DFT results

Compound  Symmetry  Method  Electron work function [eV]
ReFeB4 (011)  Pmma  PBEsol  4.94
HfZr2Ge (100)  P4_2/n  PBEsol  3.65
BiCuOTe (102)  P4/nmm  r2SCAN  4.02
Co2Pt6B (311)  Fm-3m  r2SCAN  5.16